Compound; Space group; Theory; Bulk modulus B [GPa]
LaRu₂GeAs; I4mm, #107; DFT-HSE06; 135
Ca₆AlPbO₂; Fm-3m, #225; DFT-PBEsol; 56
Sc₃PdAl₃Si₂; P-62m, #189; DFT-PBEsol; 115
NbWAl; Cmcm, #63; DFT-PBEsol; 200
Ga₃BNSb₃; Amm2, #38; DFT-PBEsol; 73
CuAuCdGeTe₄; I-4, #82; PET-OMAD-S (machine-learned potential); 51
SrGaB₂S₆; R-3, #148; SevenNet-0 (machine-learned potential); 46
BaCa₂SeO₆; R-3, #148; PBE0; 104